DFT results

hexagonal AlNi<sub>3</sub>B [#194] by DFT-r2SCAN → E<sub>form</sub> -0.35 eV per atom
orthorhombic Cd<sub>3</sub>Ho [#63] by DFT-r2SCAN → ε<sub>1</sub> at 633 nm -8.3, optical dielectric constant (imaginary part, 633 nm) 16
tetragonal AuAgZr<sub>6</sub> [#139] by DFT-r2SCAN → worst-axis ρ<sub>0λ</sub> 27.3 ×10⁻¹⁶ Ω m²
Ag2MnGaSe4 [I-4] by r2SCAN+rVV10 → cell volume per atom 24.6 Å3/atom
Ca2Rh4CuSb3 [P-4m2] by DFT-r2SCAN → minimum Rh–Sb interatomic distance 2.55 Å, minimum Rh–Cu interatomic distance 2.57 Å, minimum Ca–Rh interatomic distance 3.23 Å
monoclinic Mg<sub>11</sub>Cu<sub>2</sub>O<sub>13</sub> [#12] by DFT-r2SCAN → electron m* (∥ b) 1.4 m₀
tetragonal AuPt<sub>3</sub>Sr<sub>2</sub>Sb<sub>4</sub> [#115] by DFT-r2SCAN → interband part of Im ε(ω) at a photon energy of 0.5 eV 48, interband part of Im ε(ω) at a photon energy of 0.75 eV 37, interband part of Im ε(ω) at a photon energy of 1 eV 31, interband part of Im ε(ω) at a photon energy of 1.25 eV 22, interband part of Im ε(ω) at a photon energy of 1.5 eV 18, interband part of Im ε(ω) at a photon energy of 2 eV 11
orthorhombic NbO<sub>2</sub>I [#62] by r2SCAN+rVV10 → m<sub>e</sub>* 0.83 m₀
hexagonal Rh<sub>3</sub>CeB<sub>2</sub> [#191] by DFT-r2SCAN → minimum Rh–B interatomic distance 2.20 Å, Ce–Ce nearest-neighbor distance 3.05 Å
orthorhombic BaSi2 [Pnma] by DFT-r2SCAN → elastic stiffness constant C<sub>11</sub> 47.7 GPa, elastic stiffness constant C<sub>12</sub> 22.4 GPa, elastic stiffness constant C<sub>13</sub> 23.2 GPa, elastic stiffness constant C<sub>22</sub> 65.5 GPa, elastic stiffness constant C<sub>23</sub> 20.4 GPa, elastic stiffness constant C<sub>33</sub> 62.3 GPa
cubic Rh<sub>7</sub>Ni [#225] by DFT-r2SCAN → density of states at the Fermi energy 1.07 per eV per atom
triclinic CrFeLi<sub>4</sub>O<sub>6</sub> [#1] by r2SCAN+U → energy above the ground-state hull 50 meV atom⁻¹, density 3.78 g cm⁻³